When the reaction HCl(g) → HCl(surface, split or whole) on initially bare Ge(100), with buckled dimers (p(2×2)), after adsorbing 6.3 HCl per nm² (1.28 nm² cell) is calculated with RPBE//r2SCAN+rVV10 (remark: r2SCAN+rVV10 missed its lab check on metals; a rebuilt layer, which a real surface needn't reach), the mean reaction energy (from zero up to this coverage) is -0.59 eV and the mean reaction energy (from 4.7 per nm² up to this coverage) is 0.05 eV.
We ran rev-vdW-DF2//r2SCAN+rVV10 on the reaction H(surface) + HCl(g) → Cl(surface) + H2(g) on Si0.5Ge0.5(100)-(2×1), one H on each dimer atom, with 6.5 H nm⁻² subsequently substituted by Cl (1.23 nm² cell) (remark: r2SCAN+rVV10 missed its lab check on metals; one random arrangement of the alloy) and found that its mean reaction energy (from zero up to this coverage) is -0.72 eV and its mean reaction energy (from 4.9 per nm² up to this coverage) is -0.57 eV.
When the reaction O(surface) + Cl2(g) → 2 Cl(surface) + 1/2 O2(g) on initially bare wurtzite ZnO(10-10) after substituting 2 Cl for each of 4.5 O per nm² (1.34 nm² cell) is calculated with HSE06//r2SCAN+rVV10 (remark: not checked against measurements; a rebuilt layer, which a real surface needn't reach), the mean reaction energy (from zero up to this coverage) is -1.52 eV.
When the reaction HCl(g) → HCl(surface, split or whole) on structurally rearranged, initially clean (001) face of monoclinic HfO2 that has adsorbed 0.9 HCl molecules per square nanometer (1.05 nm² cell) is calculated with r2SCAN+rVV10 (remark: not checked against measurements), the mean reaction energy (from zero up to this coverage) is -2.93 eV.
When the reaction HBr(g) → HBr(surface, split or whole) on initially bare bixbyite In2O3(111), after adsorbing 1.7 HBr per nm² (1.78 nm² cell) is calculated with rev-vdW-DF2//r2SCAN+rVV10 (remark: not checked against measurements), the mean reaction energy (from zero up to this coverage) is -2.52 eV and the mean reaction energy (from 0.6 per nm² up to this coverage) is -2.46 eV.
When the reaction Cl(g) → Cl(surface) on palladium (110) surface, bare before adsorption, with 1.2 × 10¹⁴ Cl atoms/cm² adsorbed (0.86 nm² cell) is calculated with RPBE//r2SCAN+rVV10 (remark: r2SCAN+rVV10 missed its lab check; its electronic state is in doubt; r2SCAN+rVV10's magnetism here may be an artefact), the mean reaction energy (from zero up to this coverage) is -2.83 eV.
We ran HSE06//r2SCAN+rVV10 on the reaction OH(surface) + 1/2 Cl2(g) → Cl(surface) + 1/2 O2(g) + 1/2 H2(g) on hydroxyl-terminated MgO(111) slab with 13.1 bridging OH per nm², modified by substituting Cl for 6.6 OH per nm² (0.92 nm² cell) (remark: not checked against measurements) and found that its mean reaction energy (from zero up to this coverage) is 1.81 eV.
When the reaction S(surface) + 1/2 O2(g) → O(surface) + 1/2 S2(g) on O-substituted monolayer MoS2 with 11.5 S atoms per nm² replaced (1.40 nm² cell) is calculated with r2SCAN+rVV10 (remark: not checked against measurements), the mean reaction energy (from zero up to this coverage) is -0.24 eV.